optB88-vdW//rev-vdW-DF2 gives atomic chlorine adsorbed on ruthenium (0001) with oxygen preadsorbed at 11.8 atoms/nm² (supercell area of 1.02 nm²) (remark: the same calculation in rev-vdW-DF2 missed its lab check on clean surfaces) a binding energy to the surface (negative if bound) of -2.85 eV and a change in adsorbate binding energy from the clean surface (positive = weakened, negative = strengthened) of 1.09 eV.
ωB97M-V//r²SCAN+rVV10 gives GaMe3 adsorbed on Si(100)-(2×1), with one H on each dimer atom (molecularly adsorbed at 0.85 per nm²) (remark: not checked against measurements; at best metastable, as a reacted form is lower in r2SCAN+rVV10) a ΔE_ads (negative means binding) of -0.52 eV.
RPA@PBEsol//r²SCAN+rVV10 predicts that TiCl4 adsorbed at the hydroxylated (111) facet of bixbyite-structured In2O3 bearing 3.4 bridging OH groups per nm² (molecularly adsorbed at 0.56 per nm²) (remark: not checked against measurements; a bond of the surface opens) has a ΔE_ads (negative means binding) of -2.58 eV.
ωB97M-V//r²SCAN+rVV10 gives CO2 adsorbed on fluorinated monoclinic HfO2(001), with 7.6 bridging F per nm² (coverage 0.95 per nm², intact) (remark: not checked against measurements; one of several forms of this termination; the surface is metastable, as it has a lower form) a ΔE_ads (negative means binding) of -0.63 eV.
rev-vdW-DF2//r²SCAN+rVV10 gives HBr/α-cristobalite SiO2(101) with 4.9 F nm⁻² (molecularly adsorbed at 0.61 per nm²) (remark: not checked against measurements) a ΔE_ads (negative means binding) of -0.19 eV.
HSE06-D3//r²SCAN+rVV10 predicts that ClF3 adsorbed on 4H-SiC(0001) with monolayer H termination of the top Si atoms (molecularly adsorbed at 1.02 per nm²) (remark: not checked against measurements; at best metastable, as a reacted form is lower in r2SCAN+rVV10) has a ΔE_ads (negative means binding) of -0.23 eV.
HSE06-D3//r²SCAN+rVV10 gives F2 on amorphous Al2O3 with 7.2 OH/nm² (molecularly adsorbed at 0.90 per nm²) (remark: not checked against measurements; one small patch, and a learned potential made the glass; the surface is metastable, as it has a lower form; at best metastable, as a reacted form is lower in r2SCAN+rVV10) a ΔE_ads (negative means binding) of -0.03 eV.
ωB97M-V//r²SCAN+rVV10 predicts that O2 on hydroxylated hexagonal La2O3(0001) at 10.0 OH nm⁻² (molecularly adsorbed at 0.83 per nm²) (remark: not checked against measurements; one of several forms of this termination; the surface is metastable, as it has a lower form) has a ΔE_ads (negative means binding) of -0.16 eV.
ωB97M-V//r²SCAN+rVV10 predicts that H2S on bare beta-Ga2O3(010) (molecularly adsorbed at 0.73 per nm²) (remark: not checked against measurements; the surface is metastable, as it has a lower form; at best metastable, as a reacted form is lower in r2SCAN+rVV10) has a ΔE_ads (negative means binding) of -0.90 eV.
r²SCAN+rVV10//rev-vdW-DF2 gives CH3 on the Al-terminated (100) surface of RuAl precovered with 16.7 O/nm² (supercell area of 1.07 nm²) (remark: the same calculation in rev-vdW-DF2 missed its lab check on clean surfaces; the surface itself rearranges; the layer rearranges into a lower form than its reference; an adsorbed state may be short-lived; the layer has a lower arrangement that the search missed) a binding energy to the surface (negative if bound) of -0.83 eV and a change in adsorbate binding energy from the clean surface (positive = weakened, negative = strengthened) of 1.29 eV.
rev-vdW-DF2 gives SiHCl3 on NH-covered TiN(111) (θ = 1 ML NH, next-layer N sites) (molecularly adsorbed at 1.08 per nm²) (remark: not checked against measurements; an idealized termination) a ΔE_ads (negative means binding) of -0.34 eV.
vdW-DF2 gives Ru(acac)3 precursor on bare Mo(110) (molecularly adsorbed at 0.65 per nm²) (remark: the same calculation in r2SCAN+rVV10 missed its lab check; partly dissociated, with a bond stretched by over 18%; at best metastable, as a reacted form is lower in r2SCAN+rVV10) a ΔE_ads (negative means binding) of -3.49 eV.